Calculated properties

HSE06 predicts that orthorhombic Y2TiO5 (space group Pnma) has a net moment of 0.0 μB per atom.
r2SCAN gives Ni7Pd5 (space group C2/m) a net moment of 0.6 μB per atom.
r2SCAN gives Rb2Ga4O7 (space group P-31m) a net moment of 0.0 μB per atom.
r2SCAN+rVV10 predicts that anti-Th3P4-type Gd4Sb3 has a net moment of 4.4 μB per atom.